In the lab, AlP (zincblende, F-43m) shows a band gap of 2.45 eV (298 K, indirect). With HSE03, we obtain for wurtzite aluminum phosphide (space group P6₃mc, no. 186) a calculated energy band gap of 2.50 eV. Calculations on a 2D form of indium gallium selenide InGaSe₂ (in-plane strain: +4%, biaxial) with HSE yield a calculated energy band gap of 1.78 eV.